DFT results

Q: What does ωB97M-V//ωB97X-D3(BJ) give for the gas-phase ion-pair formation e⁻ + Ga(tBu)2 → Ga(tBu)⁺ + tBu⁻ + e⁻ (remark: not checked against measurements)?
A: The thermochemical threshold energy at 0 K is 7.88 eV.